Calculations on the zirconium(10-10)/GeAsSe(001) interface with r2SCAN+rVV10 yield a smallest cross-interface atomic separation of 2.61 Å and a potential step due to the interface dipole of -0.97 eV. Calculations on a crystalline Ti$_{3}$MoN$_{4}$ gate on a-HfO$_{2}$, with 2 O/nm² at the interface with r2SCAN (remark: a learned potential made the glass) yield an electrode work function (WF) after interface cleavage of 4.757 eV and a work of adhesion W$_{ad}$ for rigid separation of 3.170 J m⁻². With r2SCAN with HSE06's opening, we obtain for amorphous SiO$_{2}$/largely crystalline HfO$_{2}$ with a mixed oxide layer of 75% La and 25% Dy (remark: a learned potential made the glass; 4f levels left out) a calculated band gap of the slab of 5.053 eV. With r2SCAN+rVV10, we obtain for the cubic copper(I) iodide (110)/AlInAs$_{2}$(100) [zincblende (110)] interface a work of separation of 1.03 J m⁻², a min. cross-interface atomic distance of 2.31 Å and an interface dipole barrier of -0.36 eV. Calculations on a lithium(110) coating on Sr-terminated strontium hafnate (010) (orthorhombic perovskite structure) with r2SCAN+rVV10 yield a metal–substrate distance of 2.61 Å. Calculations on a palladium ditelluride/gallium nitride (10-10) Schottky junction with r2SCAN with HSE06 band edges (remark: this method failed its lab check) yield an n-type Schottky barrier height of 1.15 eV and a p-type Schottky barrier height of 2.00 eV. Calculations on the junction between Ba$_{0.5}$Sr$_{0.5}$Zr$_{0.25}$Hf$_{0.75}$O$_{3}$ and Pb$_{0.5}$Ca$_{0.5}$ZrO$_{3}$ (substrate: Ba$_{0.5}$Sr$_{0.5}$Zr$_{0.25}$Hf$_{0.75}$O$_{3}$(001)) with a dielectric-dependent hybrid with spin–orbit coupling (remark: this method failed a lab check: barrier for electrons) yield a conduction band lineup (Pb0.5Ca0.5ZrO3 measured from Ba0.5Sr0.5Zr0.25Hf0.75O3) of -0.210 eV. Calculations on monolayer Bi2Se3 on Zr(0001) with r2SCAN+rVV10 with HSE06 band edges (remark: the sheet didn't stay whole; this method failed a lab check: a barrier's change between two contacts, against spectra) yield a p-type Schottky barrier height of 1.477 eV. With r2SCAN with HSE06 band edges, we obtain for a VPt$_{3}$/6H-SiC(000-1) Schottky junction (remark: this method failed its lab check) an n-type Schottky barrier height of 0.91 eV and a p-type Schottky barrier height of 2.00 eV. Calculations on CuZn(110) on MgO(001) (rock salt structure) with r2SCAN+rVV10 yield a metal–substrate distance of 2.70 Å. Calculations on CdTe/InSb on InSb(110) with HSE06 with spin–orbit coupling yield a valence band lineup (CdTe measured from InSb) of -0.709 eV, a calculated band gap E$_{g}$ of CdTe of 1.267 eV and a calculated band gap E$_{g}$ of InSb of 0.077 eV. Experiment gives the interface of InSb with CdTe a valence band offset of 0.87 eV (in size, (100) face, room temperature deposit, not ordered, abrupt interface, soft X-ray photoemission). With r2SCAN, we obtain for La substituting for Ni at the NiSi(101)/Si(111) interface (1.95×10¹⁴ cm⁻²) (remark: another sort of site lies lower; a lone dopant may differ; an idealized interface; this method failed its lab check) an electron injection barrier at the contact of 0.07 eV and a hole Schottky barrier height of 0.71 eV.